DFT results

1. cubic Rh [Fm-3m, No. 225], uniaxial tension along [100] superimposed on a constant hydrostatic pressure of 8 GPa, other stress components relaxed, stress and strain relative to the hydrostatic state: r2SCAN meta-GGA (remark: run without spin, though a magnetic state lies lower at the highest stress) spacing of the Rh-Rh neighbours stretched most by the load at 0% strain in tension 2.663 Å, spacing of the Rh-Rh neighbours stretched most by the load at 1% strain in tension 2.673 Å, spacing of the Rh-Rh neighbours stretched most by the load at 2.5% strain in tension 2.687 Å, spacing of the Rh-Rh neighbours stretched most by the load at 5% strain in tension 2.713 Å, spacing of the Rh-Rh neighbours stretched most by the load at 7.5% strain in tension 2.739 Å, spacing of the Rh-Rh neighbours stretched most by the load at 10% strain in tension 2.768 Å